First-principles data

* hydroxylated α-Al$_2$O$_3$(0001) surface with 15.3 bridging OH groups per nm², F atom (in F3Sn; bonded to Sn; accepting an H bond from O; one of 3 alike) of reacted SnF4 (split into F3HOSn (with OH from the slab, on O) and F (on Al)), coverage 0.73 × 10¹⁴ cm⁻²: r2SCAN ΔSCF on r2SCAN+rVV10 geometries (remark: its lab check passed, but had no case like this; other products may be lower) F 1s core-level binding energy (CLBE, from the surface's pre-adsorption vacuum level, aligned to one measured peak) 689.37 eV